compound  space group  case  theory  remark  result
SiC  P63mc  recoiling C atom, 4H polytype, PKA on one of the inequivalent sites, coordinated by 4 Si, 192-atom supercell at 0 K, recoil direction about 3° from [000-1] and 3° from the direction to a bonded neighbor, impact parameter 0.1 Å with the Si atom 1.9 Å ahead  r2SCAN molecular dynamics  not checked against measurements  stored energy of the relaxed damage for a recoil energy of 106 eV 21.48 eV
Si3N4  -  recoiling N atom, β-Si3N4, site on a 3-fold axis, CN = 3 (Si), 182 atoms, T = 0 K, recoil along the Miller–Bravais direction [-0.96 1 -0.04 0.97], 15° from the closest bond vector, passing 0.5 Å from the Si atom 1.7 Å along the path, one MD run at E_PKA = 42.8 eV  RPBE on r2SCAN geometries  not checked against measurements  E_stored (relaxed defect configuration) 8.27 eV